Computed values

Formula  Space group  Case  Functional  Remark  Result
OH-terminated α-cristobalite SiO2(101) with 4.9 single Si-OH groups per nm²  -  band of the bend of SH bonded to Mo (one mode per cell) at the reacting site after the step O-MoOCl3* + H2S → O-MoOCl2(SH)* + HCl (earlier: MoOCl4 binds at O-H and loses Cl as HCl), cell area 1.6 nm²  r2SCAN+rVV10  not checked against measurements; the product may have lower forms; less sure, as it couples to atoms that were held  surface-normal component of the infrared intensity per cell 1.9 km/mol
ordered Hf0.5Zr0.5O2  P21  Li_{Hf}, ordered alloy  r2SCAN meta-GGA  -  unpaired-electron count n_unp at a net charge of +1 0.0; unpaired-electron count n_unp at a net charge of 0 1; unpaired-electron count n_unp at a net charge of -1 0.0; unpaired-electron count n_unp at a net charge of -3 0.0; Li site-projected magnetic moment inside the PAW augmentation sphere, defect charge 0 0.00 μB
cubic yttrium sesquioxide  Ia-3  Sb_{Y}, charge -3, spin 1/2, on the Y site with 6 O at a mean 2.28 Å, about C2 symmetry, nucleus: Y with 6 O at 2.19 to 2.35 Å, 5.85 Å from the atom with the most spin, mean of 2 alike  HSE06 hybrid DFT  this charge is never the stable one  net spin within the atom's Voronoi cell 0.003 electrons; net s-electron spin within the atom's projector augmented-wave sphere 0.001 electrons; p-projected spin magnetization within the atom's PAW sphere 0.001 electrons; d-orbital spin population in the atom's PAW sphere 0.003 electrons
InGaZnO4  P2/m  N on O's site next to W on In's site, Ga and Zn ordered in rows, charge +1, spin 1/2, on the In site with 6 O at a mean 2.19 Å and the O site with 1 Ga and 3 In at a mean 2.15 Å, about Cs symmetry, nucleus: O with 1 W at 2.02 Å, 1 Zn at 2.04 Å and 2 In at 2.22 to 2.23 Å, 2.02 Å from the atom with the most spin, mean of 2 alike  HSE06 hybrid DFT  sensitive to the k-mesh; the sign means little, as η is near 1  ¹⁷O quadrupole coupling constant -1.20 MHz; EFG asymmetry parameter η 0.93
Ge on Ga's site with added H near the interface of Si3N4 on the polar faces of GaN  -  distance from interface 1 3.2 Å, within GaN, (0001) Ga-face in contact with Si3N4  HISS  one site in one model; not checked against measurements  energy released on binding a free H atom, with the defect in charge state 0 both before and after 1.72 eV; energy gain on capture of a neutral H atom from vacuum (Fermi level at the GaN conduction-band minimum, positive if exothermic) 1.23 eV
amorphous form of Ga2O3  -  H atom (of a hydroxyl; nearest O at 0.976 and 1.94 Å; its O has Ga at 1.91 Å (which has 4 O), Ga at 2.05 Å (6 O), Ga at 2.30 Å (6 O)) at interstitial H (charge +1; as a hydroxyl; nearest metals Ga at 2.3 Å, Ga at 2.4 Å, Ga at 2.7 Å, Ga at 2.7 Å and Ga at 3.0 Å)  r2SCAN meta-GGA  such values missed their lab check, which had only other elements; a learned potential made the glass  ²H quadrupole coupling constant C_Q 0.261 MHz; EFG asymmetry parameter η 0.06
CH3 adsorbed on bare monoclinic HfO2(-111)  -  coverage 0.76 per nm², intact  ωB97M-V//r2SCAN+rVV10  not checked against measurements  electronic adsorption energy ΔE_ads, exothermic negative -0.51 eV
amorphous In-Zn oxide (In:Zn = 1:1)  -  In atom (bonded to 5 O; to 6 O without the defect; 2.05 Å from the defect) at an O vacancy (charge 0; the missing O was bonded to 2 In and 2 Zn; nearest metals In at 1.7 Å, In at 2.0 Å, Zn at 2.1 Å, Zn at 2.5 Å and In at 3.6 Å)  r2SCAN meta-GGA  such values missed their lab check, which had only other elements; a learned potential made the glass  C_Q(¹¹⁵In) 161 MHz; EFG asymmetry parameter η 0.70
ligand redistribution GaH2(CH3)(g) + BH3(g) → GaH3(g) + BH2CH3(g)  -  -  collision-limit rate theory on PBE0-D3(BJ)//ωB97X-D3(BJ)  not checked against measurements; no saddle was found, and the real rate may be far lower; the pair may be trapped as a complex  log10 of an upper bound on the high-pressure-limit rate coefficient in cm³ molecule⁻¹ s⁻¹ at 100 °C -9.2; log10 of an upper bound on the high-pressure-limit rate coefficient in cm³ molecule⁻¹ s⁻¹ at 200 °C -9.1; log10 of an upper bound on the high-pressure-limit rate coefficient in cm³ molecule⁻¹ s⁻¹ at 300 °C -9.1; log10 of an upper bound on the high-pressure-limit rate coefficient in cm³ molecule⁻¹ s⁻¹ at 400 °C -9.1
two-HF pathway for Mo–O cleavage in the MoO2(OH)-OMoO2OH model of MoO3 in aqueous solution  -  reactants plus 3 explicit H2O, preformed etchant complex conc. 1 M, incoming group attaches to the metal first  ωB97M-V/C-PCM//B3LYP-D4  this method missed its lab check; includes the metal's uptake of water; the metal may hold too few waters; forms with a further bridge, which can be much lower, were left out  reactant-complex free energy at 25 °C, referenced to the free reactants 1.8 kJ mol⁻¹; ΔG‡(TS1) vs. separated reactants (Mo–F formation, 25 °C) 0.8 kJ mol⁻¹; ΔG for forming the first intermediate, with the bond unbroken and a new non-water ligand on the metal, from the separate reactants at 25 °C -43.4 kJ mol⁻¹; Gibbs free energy of TS3 (Mo-O bond cleavage) relative to the separated reactants at 25 °C -28.3 kJ mol⁻¹
beta-trisilicon tetranitride  P63/m  Hf_{Si}–V_{N} complex, on N bonded to 3 Si at 1.73 Å on average, magnetization 0 μB per cell at charge +1 and 1 μB per cell at charge 0  HISS  such values missed their lab check  Franck–Condon relaxation energy in charge state +1 after a vertical transition from charge state 0 0.92 eV; Huang–Rhys factor in charge state +1, starting from the geometry of charge state 0 23; 1D effective phonon energy ħΩ, charge +1, +1/0 CCD 34 meV; Franck–Condon relaxation energy in charge state 0 after a vertical transition from charge state +1 0.97 eV; Huang–Rhys factor in charge state 0, starting from the geometry of charge state +1 23; 1D effective phonon energy ħΩ, charge 0, +1/0 CCD 36 meV
clean (110) face of SnO2 in the tetragonal rutile structure  -  etch step *SnCl2 + HCl(g) → *SnCl2-Cl + H (on 1 O) (HCl splitting its H-Cl bond; once the site has reacted with 2 HCl), 1.29 nm² surface cell  RPBE//r2SCAN+rVV10  not checked against measurements; sensitive to the slab's thickness  pre-reaction adsorption energy (negative = favorable) -0.16 eV
InGaZnO4:Sb (R3m) at a doping concentration of 7.7×10²⁰ cm⁻³ (6.25% of Ga replaced)  -  Ga and Zn in separate layers, periodic neutral dopants, undoped r2SCAN lattice, site symmetry 3m, no SOC  TASK on r2SCAN geometries  not checked against measurements; another form is close in energy, and other methods may prefer it  calculated VBM-referenced mean energy of the in-gap impurity band (IB) 1.91 eV; calculated E_bottom(in-gap impurity band) − EV 1.71 eV; calculated E_top − E_VBM for the impurity band in the gap 1.96 eV; electron filling of the in-gap dopant band 100 %; Sb site-projected character of the impurity band (IB) within the bandgap 32 %; percentage of the dopant-induced band in the gap residing on the atoms next to antimony 49 %
titanium(IV) carbide  Fm-3m  diffusion of interstitial Ir  r2SCAN meta-GGA  -  QB(Ir, TS) from Bader charge analysis -0.19 e; local magnetic moment on Ir in the transition state 0 μB; relaxation volume ΔV_rel at the transition state 24.3 Å³; shortest Ir-C interatomic distance at the saddle point 1.85 Å; shortest Ir-Ti interatomic distance at the saddle point 2.27 Å
amorphous phase of In-Ga-Zn-O with 1:1:4 cation stoichiometry  -  O atom (bonded to 2 In and 2 Zn; 2.60 Å from the defect) at an O vacancy holding two H (charge 0; as two H on metals; the missing O was bonded to 2 In and 2 Zn; nearest metals In at 2.0 Å, Zn at 2.1 Å, Zn at 2.2 Å, In at 2.9 Å and Ga at 3.1 Å)  r2SCAN meta-GGA  such values missed their lab check; a learned potential made the glass; the sign means little, as η is near 1  nuclear quadrupole coupling constant C_Q of ¹⁷O 2.54 MHz; EFG asymmetry parameter η 0.97
zircon-type ZrSiO4  -  Al_{Si}–H_{i} complex, charge -1, spin 1/2, about C1 symmetry, nucleus: O with 1 Si at 1.60 Å and 2 Zr at 2.19 to 2.20 Å, 2.19 Å from the atom with the most spin  r2SCAN on HSE06 geometries  this charge is never the stable one; the sign means little, as η is near 1  ¹⁷O quadrupole coupling constant -2.49 MHz
wurtzite GaN  P63mc  B on Ga's site next to interstitial Ga, charge +1, Cs symmetry, local vibrational mode: the highest of 2, mainly a stretch of N-B  r2SCAN meta-GGA  -  isotopic shift Δν in the harmonic approximation (¹⁰B relative to ¹¹B at the B atom of the defect) 55.1 1/cm; harmonic ¹⁴N → ¹⁵N isotope shift for an N atom 1.27 Å from the defect B atom -22.6 1/cm
inward migration of H at the N-terminated (10-11) surface of ε-TaN  -  1.2 × 10¹⁴ H atoms/cm², from the preferred adsorption site to the preferred site up to 2.15 Å below the surface  r2SCAN+rVV10 on rescaled rev-vdW-DF2 geometries  not checked against measurements  zero-point-exclusive overall barrier height 1.40 eV
c-diindium trioxide  -  Ir_{In}, on In bonded to 6 O at 2.18 Å on average, magnetization 2 μB per cell at charge +2 and 1 μB per cell at charge +1  HISS  the host also self-traps holes; such barriers missed their lab check, and real ones can be far lower  activation barrier for capture of a hole at charge +1, Marcus model 0.09 eV
bare Si(100), with buckled dimers (p(2×2))  -  Cl atom (in Cl3Mo; bonded to Mo) of reacted MoCl5 (split into Cl3Mo (on Si) and 2 × Cl (on Si)), coverage 0.85 per nm²  HSE06 ΔSCF on r2SCAN+rVV10 geometries  not checked against measurements; other products may be lower  Cl 2p3/2 XPS chemical shift referenced to the Cl atom bonded to H in the free HCl molecule -4.56 eV
AlH(CH3)2 on η2-CuAl(001) with mixed Al/Cu termination (cell axes ordered b < c < a)  -  -  detailed balance with unit sticking on optB88-vdW//rev-vdW-DF2  the same calculation in rev-vdW-DF2 missed its lab check on binding energies  log10 of the desorption rate constant in s⁻¹ at 200 °C 0.3; log10 of the desorption rate constant in s⁻¹ at 300 °C 3.4; log10 of the desorption rate constant in s⁻¹ at 400 °C 5.5
interstitial H in amorphous In-W oxide (In:W = 5:1)  -  charge +1, as a hydroxyl whose O is bonded to In at 2.20 Å, In at 2.21 Å, In at 2.34 Å, with the next O 1.63 Å from H  r2SCAN meta-GGA  a learned potential made the glass; this method's wavenumbers just missed their lab check  ω(O-H), harmonic stretch 2907 1/cm; oxygen–hydrogen bond length 1.004 Å; net charge on H by Bader partitioning 0.59 e
surface reaction RhF6_ads → RhF5_ads + F_ads on Rh(111) with 15.9 × 10¹⁴ cm⁻² of preadsorbed Zn  -  surface cell area 1.01 nm²  harmonic transition-state theory on r2SCAN+rVV10//rev-vdW-DF2  the same calculation in rev-vdW-DF2 missed its lab check on clean surfaces' barriers; the slab's lower magnetic state isn't used; may be too fast, as any rise to the separated fragments isn't counted; further bonds break past the saddle  log10 of the fraction of gas-phase collisions with the surface that lead to reaction at 300 °C 0.0
amorphous indium gallium oxide with an atomic In:Ga ratio of 1:2  -  O atom (bonded to 2 In and 1 Ga at 1.92 to 2.15 Å), defect-free quenched configuration #7  r2SCAN meta-GGA  such values missed their lab check; a learned potential made the glass  nuclear quadrupole coupling constant C_Q of ¹⁷O 4.22 MHz; EFG asymmetry parameter η 0.64
amorphous In-Ga oxide (In:Ga = 2:1)  -  In atom (neighbours O at 2.04, 2.15, 2.25, 2.25 and 2.44 Å; H at 1.77 Å; nearest metal Ga at 3.29 Å; 1.77 Å from the defect) at interstitial H (charge -1; as H on metal; nearest metals In at 1.8 Å, Ga at 2.5 Å, Ga at 2.8 Å, Ga at 2.9 Å and Ga at 3.0 Å)  r2SCAN meta-GGA  not checked against measurements; a learned potential made the glass; usually not the lowest form at this charge; includes a lasting rearrangement of the glass; without the cell's charged background, about 0.2 eV higher per unit of positive charge; with the core hole its sign may differ  initial-state In 1s core-level binding energy shift relative to the In average in the defect-free film -0.03 eV; initial-state contribution to the In 1s binding energy shift, referenced to the same atom with no defect present 0.26 eV
elementary step RuO4* → RuO3* + O* on CH3-covered Ru(0001) with 5.9 preadsorbed CH3 per nm²  -  surface cell area 1.02 nm²  rev-vdW-DF2  -  breaking Ru-O bond distance at the TS 2.31 Å; magnitude of the imaginary frequency at the transition state in the rigid-slab approximation 34 1/cm; net atomic Bader charges summed over the adsorbate in the transition state -2.17 e; zero-point energy correction to the forward activation energy -0.01 eV
gaseous PtHMe(cod)  -  name: (1,5-cyclooctadiene)hydrido(methyl)platinum  ωB97X-D3(BJ)  -  center–ligand internuclear distance R(Pt–H) 1.589 Å; shortest centre–ligand Pt–C bond distance 2.057 Å; max. central atom-ligand distance d(Pt-C) 2.261 Å; C-Pt-H bond angle 85 °; C-Pt-cod angle 138 degrees; H-Pt-cod angle 138 degrees
wurtzite aluminium nitride  P63mc  Mo_{Al}, μ_tot(q = -1) = 4 μB, μ_tot(q = -2) = 5 μB  r2SCAN + one-dimensional multiphonon theory with HSE06 coupling  such values missed their lab check badly, and real capture can be far faster  electron trapping cross-section at 300 K, direct multiphonon mechanism, trap charge -1 before capture 1.9e-18 cm²
the gas-phase ligand exchange Hf(CH3O)2(CH3)2 + Al(CH3)3 → Hf(CH3O)(CH3)3 + Al(CH3O)(CH3)2  -  -  ωB97X-D3(BJ)  -  length of the first reactant's hafnium–oxygen bond undergoing reaction 1.92 Å; Hf–O Mayer bond order in the first reactant (reacting bond) 1.03; Hf partial charge in the first reactant (Hirshfeld scheme) 0.81 e; separation between the Al and C atoms of the second reactant's reacting bond 1.96 Å; Mayer bond order of the reacting Al-C bond in the second reactant 1.05; Al Hirshfeld charge (reactant 2) 0.59 e
RuAl(110) with 1.0 fluorine atoms per square nanometre on the terrace  -  etch step *RuF2 + *F → RuF3(g) (the Ru is an adatom, and takes F from the terrace), 1.00 nm² surface cell  r2SCAN+rVV10  r2SCAN+rVV10's magnetism here may be an artefact  qTS(Al) of the reacting atom (Bader) 1.83 e; qTS(F) of the reacting atom (Bader) -0.71 e
alpha-Al2O3  R-3c  Hf on Al's site next to a vacancy of Al, charge 0, spin 1, about C1 symmetry, nucleus: Al with 6 O at 1.83 to 1.96 Å, 1.88 Å from the atom with the most spin  r2SCAN on HSE06 geometries  -  e²qQ/h of ²⁷Al -1.71 MHz; net spin within the atom's Voronoi cell -0.005 electrons
zinc-blende indium monophosphide  F-43m  P_{In}, μ_tot(q = +2) = 0 μB, μ_tot(q = +1) = 1 μB  DD-r2SCAN + one-dimensional multiphonon theory with HSE06 coupling  from an extrapolated curve; depends on where the coupling is taken; such values missed their lab check badly, and real capture can be far faster  electron trapping cross-section at 300 K, direct multiphonon mechanism, trap charge +2 before capture 1.3e-13 cm²